First-principles data

We ran DFT (r2SCAN) on orthorhombic iridium monosilicide (IrSi) (Pnma) (MnP-type structure, axes b < a < c, in shear on (100) along [010], other stresses relaxed) and found that its distance between the Ir-Si neighbours that the load stretches most (at 14% shear strain) is 2.924 Å and its distance between the Ir-Si neighbours that the load stretches most (at 17.5% shear strain) is 3.055 Å.